Computed values

With GGA-PBEsol, we obtain for LaNi2 (P6/mmm) (on the lattice of LaAg2) a mean NN distance of 2.932 angstrom and a Ni-site bond length averaged over the 3 nearest neighbours of 2.757 angstrom.
Calculations on AlB2P2Sb (P3m1) (on the lattice of AlB2P2As) with GGA-PBE yield a mean NN distance of 2.065 angstrom and a Sb-site bond length averaged over the 4 nearest neighbours of 2.186 angstrom.
Calculations on Cu2PtWO6 (R-3) (on the lattice of Cu2NiWO6) with GGA-PBEsol (remark: doubtful) yield a mean NN distance of 1.900 angstrom.
Calculations on a nanosheet of ordered Hf0.75Ti0.25S0.25Se1.75 (+1% biaxial strain in its plane) with GGA-PBEsol yield a mean NN distance of 2.587 angstrom, a vertical distance between the top and bottom atoms of 3.216 angstrom, a shortest Hf–neighbor distance in the first coordination shell of 2.524 angstrom and a maximum first-shell bond length around hafnium of 2.681 angstrom.
Calculations on a sheet of C (+1% uniaxial strain in its plane, at right angles to a shortest lattice vector) with GGA-PBEsol yield a mean NN distance of 1.424 angstrom, a vertical distance between the top and bottom atoms of 0.000 angstrom, a shortest C–neighbor distance in the first coordination shell of 1.424 angstrom, a maximum first-shell bond length around carbon of 1.432 angstrom and an in-plane strain perpendicular to the loading direction of -0.178 %.
Calculations on a nanosheet of S3SeSnTa (+1% biaxial strain in its plane) with GGA-PBEsol yield a mean NN distance of 2.480 angstrom, a vertical distance between the top and bottom atoms of 2.951 angstrom, a shortest Ta–neighbor distance in the first coordination shell of 2.351 angstrom and a maximum first-shell bond length around tantalum of 2.656 angstrom.
With GGA-PBEsol, we obtain for Al4Ni3 (C2/m) (+0.75% shear strain between [001] and [010]) a mean NN distance of 2.392 angstrom, a shortest Al–neighbor distance in the first coordination shell of 2.375 angstrom and a maximum first-shell bond length around aluminum of 2.491 angstrom.
Calculations on InNbV2 (Ama2) (+1.5% biaxial strain in the (001) plane, other dimensions held) with GGA-PBE yield a mean NN distance of 2.651 angstrom, a shortest Nb–neighbor distance in the first coordination shell of 2.615 angstrom and a maximum first-shell bond length around niobium of 3.135 angstrom.